Simulation summary

crystal, space group, functional, remark, calculated band-gap energy [eV]
Cd4SSe2Te, "P3m1, trigonal", PBE+D3(BJ), doubtful: the gap is so narrow that the bands may be crossed or inverted, 0.0
O3-CrNaO2, -, r2SCAN, not the ground state, 2.5